DFT results

Pd$_2$GeO$_6$, As incorporated on the O sublattice (next to 2 Ge and 1 Pd) in a sheet, 1 in 30 by DFT-PBEsol => substitutional energy 3.53 eV
α-FeSi$_2$, Al incorporated on the Si sublattice, 1 in 36 by DFT (LDA) (remark: doubtful: it includes the strain energy of another functional's geometry) => substitutional energy -0.15 eV
4H-SnS$_2$, Mo incorporated on the Sn sublattice, 1 in 8 by SevenNet-0 (machine-learned potential) (remark: doubtful: it includes the strain energy of another functional's geometry) => substitutional energy -0.90 eV
B2 PdAl in Pm-3m, Hf substituting for Pd, 1 in 16 by SevenNet-0 (machine-learned potential) => substitutional energy 1.27 eV